First-principles data

At the HSE06 level, Ag3In2GaSe6 (C2) shows a calculated direct gap E_g^dir of 1.09 eV and a calculated E_gap with SO coupling of 1.05 eV. At the r²SCAN level, Zr4Ga3Al (Pmm2) shows a zz component of the Al electric-field-gradient tensor in its principal axis system of 0.88 ×10²¹ V/m², an Al quadrupolar asymmetry parameter η_Q of 0.17, a magnitude of the Al quadrupole coupling constant of 3.12 MHz and a maximum aluminum nuclear quadrupole resonance (NQR) frequency of 0.930 MHz. According to HSE06, α-cristobalite GeO2 has a calculated band gap of 5.45 eV. Measurements on GeO2 (amorphous) find an optical gap of 5.6 eV (absorption edge, fused glass). According to r2SCAN + SOC, KPF6 (R-3) has a r2SCAN band gap with spin-orbit coupling of 8.61 eV. According to r²SCAN, Ba2EuReO6 (I4/m) has a per-atom electron population of the occupied Ba(5p) states of 5.9, a barycentre of the filled part of the Ba 5p band referenced to the Fermi energy of -13.48 eV, a per-atom electron population of the occupied Eu(5d) states of 1.2, a barycentre of the filled part of the Eu 5d band referenced to the Fermi energy of -4.74 eV, a per-atom electron population of the occupied Eu(4f) states of 6.6 and a barycentre of the filled part of the Eu 4f band referenced to the Fermi energy of -0.54 eV. At the r2SCAN+rVV10 level, Cs2RbAg3P2 (R-3m) shows a per-atom electron population of the occupied P(3p) states of 4.4 and a P 3p-band center vs. VBM (occupied states) of -1.26 eV. At the r²SCAN level, Zr2SnP (R3m) shows a volume per atom of 21.2 Å³/atom. At the r²SCAN level, La2Ir4Ga3Sb (P-4m2) shows a magnitude of the Sb quadrupole coupling constant of 74.2 MHz and a maximum antimony nuclear quadrupole resonance (NQR) frequency of 22.2 MHz. According to r2SCAN+U, Cr2AsO6 (P4_2/mnm) has a C11 of 329 GPa, a C12 of 206 GPa, a C13 of 155 GPa, a C33 of 535 GPa, a C44 of 133 GPa and a C66 of 232 GPa. At the r²SCAN level, BaRu2Al9 (P6/mmm) shows an interband ε_2 at 3 eV of 16 and an interband ε_2 at 5 eV of 7.9. According to r2SCAN+rVV10 shifted to the HSE06 gap, AlCrSe3 (P21/m) has a refractive index at 589 nm at 23° to the c axis of 3.07, a principal refractive index at 589 nm (30° from a) of 3.25 and a refractive index n_b at 589 nm of 3.44. At the r2SCAN+rVV10 level, Nd7AsBr12 (R-3) shows a minimum neodymium–arsenic bond distance d_min of 2.78 Å and a minimum neodymium–bromine bond distance d_min of 2.95 Å. At the r2SCAN+rVV10 level, antifluorite K2Se (Fm-3m) shows an incompressibility of 19 GPa. At the r2SCAN shifted to the HSE06 gap level, CsHgIrF6 (P312) shows a calculated E_onset − E_g of 0.09 eV, a direct-transition absorption onset at α = 10 × 10⁴ cm⁻¹ of 2.54 eV, a linear absorption coefficient (direct transitions, 589 nm) of 0.00 per μm and a limiting efficiency of a 0.5-micrometre-thick solar cell based on the direct absorption spectrum of 13.2 %. At the r²SCAN level, TlMgRu2O8 (C2/m) shows a resistivity–mean free path product along the worst axis of 163 ×10⁻¹⁶ Ω m² and a transport spin polarisation of 100 %. According to HSE06, Na6TiBr8 (R-3m) has a calculated direct gap E_g^dir of 2.98 eV.